Calculated properties

gaseous GeMeF3, name: trifluoro(methyl)germane by binary-encounter-Bethe (BEB) theory on Hartree-Fock orbitals with an ωB97M-V threshold (remark: this method missed its lab check) -> peak total electron-impact ionization cross section 7.64 Å²
gaseous AsEt3, name: triethylarsine by binary-encounter-Bethe (BEB) theory on G0W0 levels//ωB97X-D3(BJ) (remark: this method missed its lab check) -> peak total electron-impact ionization cross section 23.0 Å²
gaseous As(OH)3, name: trihydroxyarsine by binary-encounter-Bethe (BEB) theory on G0W0 levels//ωB97X-D3(BJ) (remark: this method missed its lab check) -> peak total electron-impact ionization cross section 9.36 Å²
gaseous Hf(EtCp), name: (ethylcyclopentadienyl)hafnium by binary-encounter-Bethe (BEB) theory on G0W0 levels//ωB97X-D3(BJ) (remark: not checked against measurements) -> peak total electron-impact ionization cross section 24.9 Å², electron energy at the peak of the ionization cross section 63 eV